the reaction CH3C(CH3)NCCH2* → CH3CCH3* + CH2CN* on Al/Cu-terminated η2-CuAl(001) (axes b < c < a) by rev-vdW-DF2 → N-C separation at the saddle point for the dissociating bond 2.05 Å, absolute value of the transition-state imaginary frequency, frozen slab 347 cm⁻¹, net Bader charge on the adsorbate in the activated complex -1.55 e, ZPVE correction to the forward barrier height -0.13 eV